- trigonal CaMn2P2 (P-3m1): LDA+U spin-spiral rotation angle per unit length (generalized Bloch theorem) 257 ° per nm